At the r2SCAN level, the BaZnGe(0001) surface (space group P6_3/mmc) shows an E_surf of 0.8 J/m2.

According to HSE06, BaCd2O3 (space group Pmmn) has a mean atomic volume of 16 Å³ per atom.

At the r2SCAN (on a learned potential's structures, which DFT didn't relax again where its forces were small, with any size correction from that potential's own relaxations) level, Cs2Li3GaO4 (space group Ibam) (ion: Li, by: vacancy, directions: 1) shows a migration energy for vacancy-mediated Li diffusion along the most favorable pathway of 0.30 eV.

According to r2SCAN, the Ag6MgF12(11-20) surface (space group R-3) has an E_surf of 0.3 J/m2.

At the r2SCAN level, the (001) surface of BaCo5P3 (space group Cmcm) shows a work function of 2.1 eV.

According to r2SCAN+rVV10, Ti2TaMo2 (space group I4/mmm) has a mean atomic volume of 16 Å³ per atom.

According to r2SCAN, the (311) surface of In8As7P (space group F-43m) has an E_surf of 0.7 J/m2.

At the r2SCAN level, rubidium thioarsenate (space group I-43m) shows a total magnetic moment per atom of 0.0 μ_B/atom.